Simulation summary

crystal	symmetry	case	theory	remark	result	measured
lithium calcium aluminium fluoride	No. 163	-	DFT (r2SCAN)	-	D_calc 3.00 g/cc; energy relative to competing phases -18 meV per atom; cohesive energy 5.26 eV atom⁻¹	density = 2.99 g/cm³ (trigonal, 300 K)
YZrPb	No. 129	-	DFT (r2SCAN)	the magnetic order is undecided	magnetization M 0.00 μ_B/atom	-
Ga36AsN35	No. 156	-	r²SCANh	-	calculated band gap in the presence of spin-orbit coupling 2.42 eV; D_calc 6.15 g/cc; energy relative to competing phases 43 meV per atom	-
lithium tellurate	No. 91	-	hybrid DFT (HSE06)	-	calculated VBM–CBM gap 4.43 eV	-
Cu9Al27As18TeSe17(010) surface	No. 25	-	DFT (r2SCAN)	may be polar	surface formation energy 0.72 J/m^2	-
Ca4Ta2O9	P-3c1	-	hybrid DFT (HSE06)	-	calculated smallest valence-to-conduction band separation at the same k-point 6.31 eV; calculated band gap in the presence of spin-orbit coupling 6.27 eV; D_calc 5.47 g/cc; energy relative to competing phases -33 meV per atom	-
Mg8Hg8Cd16Se31S	No. 8	-	HSEsol	-	calculated VBM–CBM gap 1.53 eV	-
Hf2ON2	P1	(-311) surface	DFT (r2SCAN)	-	surface formation energy 1.53 J/m^2	-